Computed values

Crystal	Case	Method	Remark	Result
an O vacancy with added S near the interface of amorphous HfO2 on amorphous In3GaZn2O8	0.1 Å into the amorphous HfO2 from interface 1	DFT-r2SCAN	one site in one model; a lower state of another sort isn't counted; a lower structure may be missing; the defect moves or rebonds away from this site; includes a wider rearrangement of the stack; its depth differs with its charge; not checked against measurements	ΔE<sub>pass</sub> vs. orthorhombic S<sub>8</sub> (exothermic < 0), E<sub>F</sub> at midgap of a-In<sub>3</sub>GaZn<sub>2</sub>O<sub>8</sub> 1.16 eV; reaction energy of defect + H<sub>2</sub>S → passivated defect + H<sub>2</sub> (negative if exothermic), Fermi level at mid-gap of amorphous In<sub>3</sub>GaZn<sub>2</sub>O<sub>8</sub> 1.44 eV
layered hexagonal (held flat) ZnO with Be on 8.33% of the cation sites	clamped to the wurtzite phase's (0001) plane at -3% biaxial strain, one quasi-random Zn44Be4O48 cell	r²SCAN+rVV10	not checked against measurements	relative energy with respect to the wurtzite film 353.2 meV per formula unit
pristine Cu(111)	band of the bend of CH bonded to two C and Cu (mixed with the C-C stretch of CH bonded to two C and Cu; the 4th highest in wavenumber of 8 such; 2 modes per cell) at the reacting site after the step RuCp2 → Ru(C5H5)* + C5H5*, 0.9 nm² per periodic cell	DFT-PBEsol	not checked against measurements; the product may have lower forms	IR intensity per cell from the dynamic dipole normal to the surface 0.1 km/mol
a-InGaZnO (In:Ga:Zn = 4:1:1)	In atom (bonded to 5 O; 3.96 Å from the defect) at an O vacancy (charge +2; the missing O was bonded to 2 In and 1 Zn; nearest metals Zn at 1.9 Å, In at 1.9 Å, In at 2.3 Å, In at 3.1 Å and In at 3.2 Å)	LAK on r²SCAN geometries	such values missed their lab check, which had only other elements; a learned potential made the glass; the sign means little, as η is near 1	quadrupole coupling constant C_Q of ¹¹⁵In -208 MHz